Simulation summary

SrSnO3 [Imma], +1.2% uniaxial strain along [010] by rigid-ion Morse (force field) → E<sub>strained</sub> − E<sub>unstrained</sub> 1.298 meV atom⁻¹, σ (uniaxial, tension positive) 2.601 GPa
tetragonal Pd<sub>7</sub>Ta [I4/mmm, No. 139], (110) biaxial strain, ε = -1.5% by GFN1-xTB (tight binding) → E<sub>strained</sub> − E<sub>unstrained</sub> 4.585 meV atom⁻¹, avg. in-plane stress (+ = tension) -3.315 GPa
Sb2PTe3 [Cm], -0.5% uniaxial strain along [001] by rVV10 → E<sub>strained</sub> − E<sub>unstrained</sub> 0.092 meV atom⁻¹, σ (uniaxial, tension positive) -0.186 GPa
rhombohedral GaTlF<sub>6</sub> [R-3, No. 148], (0001) biaxial strain, ε = +3% by PBEsol → E<sub>strained</sub> − E<sub>unstrained</sub> 1.637 meV atom⁻¹, avg. in-plane stress (+ = tension) 0.712 GPa
orthorhombic Zn<sub>4</sub>HgS<sub>3</sub>Se<sub>2</sub> [Imm2, No. 44], (100) biaxial strain, ε = +2.4% by r2SCAN → E<sub>strained</sub> − E<sub>unstrained</sub> 9.522 meV atom⁻¹, avg. in-plane stress (+ = tension) 2.920 GPa
monoclinic Pd<sub>5</sub>Pt<sub>2</sub> [C2/m, No. 12], (001) biaxial strain, ε = +1% by SevenNet-l3i5 (machine-learned potential) → E<sub>strained</sub> − E<sub>unstrained</sub> 2.012 meV atom⁻¹, avg. in-plane stress (+ = tension) 2.035 GPa
rhombohedral Hg<sub>5</sub>Se<sub>4</sub>Te [R3m, No. 160], (0001) biaxial strain, ε = -1.5% by PET-MAD-S 1.6 (machine-learned potential) → E<sub>strained</sub> − E<sub>unstrained</sub> 3.228 meV atom⁻¹, avg. in-plane stress (+ = tension) -1.113 GPa
Ti4AlN3 [P63/mmc], -2.4% biaxial strain in the (0001) plane by PBEsol → E<sub>strained</sub> − E<sub>unstrained</sub> 19.69 meV atom⁻¹, avg. in-plane stress (+ = tension) -12.54 GPa